Calculated properties

trigonal elemental sulfur (S) (P3221, trigonal), under 1.5 GPa
functional: PBE+D3(BJ)
electron effective mass: 1.09 m_0

orthorhombic CdHgZnS3 (Imm2, orthorhombic)
functional: LDA
electron effective mass: 0.08 m_0

GeSi2 (Cm)
functional: GFN1-xTB (tight binding)
remark: doubtful: the gap is so narrow that the bands may be inverted
electron effective mass: 0.31 m_0

calcite-type zinc(II) carbonate, (10-10) in-plane biaxial strain of +1.5%
functional: mBJ
electron effective mass: 0.87 m_0

monoclinic GaAlO3 (Cm, monoclinic), shear strain of +2.4% between the [001] and [010] directions
functional: PBE
electron effective mass: 0.31 m_0

BaPbSn2O6 (Pmm2), +1% biaxial strain in the (100) plane
functional: PBE
electron effective mass: 0.21 m_0

Pb2ZrHfO6 (Pmm2), -1% biaxial strain in the (001) plane
functional: rSCAN
electron effective mass: 0.33 m_0

trigonal Li2CuBr3 (P-3m1, trigonal)
functional: r²SCAN+D3(BJ)
electron effective mass: 0.33 m_0

cubic carbon (C) (Fd-3m, cubic)
functional: PBEsol
remark: doubtful: the result may have an error that comes from the set-up or the analysis
electron effective mass: 0.40 m_0
expt.: electron mass = 0.386 m_e (diamond, single crystal, conductivity, time-resolved cyclotron resonance)

tetragonal Cs2SnBrI5 (I4mm, tetragonal)
functional: r²SCAN+D3(BJ)-ATM
electron effective mass: 0.24 m_0

beta-NaFeO2-type zinc germanium dinitride, (010) in-plane biaxial strain of -2.4%
functional: PBE
electron effective mass: 0.18 m_0

rhombohedral Ga4Al3N7 (R3m, rhombohedral)
functional: LDA
electron effective mass: 0.24 m_0

trigonal Al2AsSb (P3m1, trigonal)
functional: PBE
electron effective mass: 0.13 m_0

BiSbTe3, freestanding sheet
functional: PBE
electron effective mass: 0.09 m_0

orthorhombic zinc metasilicate (ZnSiO3) (Pnma, orthorhombic)
functional: r²SCAN
electron effective mass: 0.32 m_0

tetragonal Na2TaNbO6 (P4/mmm, tetragonal)
functional: PBEsol
remark: doubtful
electron effective mass: 0.40 m_0